First-principles data

DFT-r2SCAN gives CuLaGe (P-6m2) (biaxially strained by +0.75% in the (0001) plane) (remark: without LO-TO splitting) a top optical phonon of 205 cm-1. DFT-HSE06 gives Cd2Zr3O8 (C2/m) (+1% biaxial strain in the (010) plane) a theoretical smallest direct gap of 4.847 eV, an energy relative to the unstrained cell of 1.767 meV/atom and a mean in-plane stress, positive in tension of 2.229 GPa. r²SCAN+D3(BJ) predicts that C2N4O4S3 (C2/c) has a hole mass (harmonic mean over directions) of 3.264 m_e. DFT (LDA) predicts that Zn3Mg2Te2O3 (P1) (remark: doubtful: it includes the strain energy of another functional's geometry) has an energy of formation of -1.38 eV/atom.